MgZn6Se7 (R3m) was studied in r2SCAN, where its lattice constant a equals 4.029 Å and its lattice constant c equals 69.33 Å.
Within r2SCAN, substitutional phosphorus on the germanium site in tetragonal GeO2 (substituted fraction x = 1/16) is found to have a lattice constant a of 4.416 Å, a lattice constant c of 2.872 Å, a mean distance from the doped site to its 6 nearest neighbours of 1.753 Å and a change in volume per atom of 0.307 %.